| Crystal | Symmetry | Functional | Worst-axis ρ0λ [×10⁻¹⁶ Ω m²] | Transport spin polarization [%] |
|---|---|---|---|---|
| monoclinic ordered K0.5Li0.5RuO4 | #12 | r²SCAN | 158 | 100 |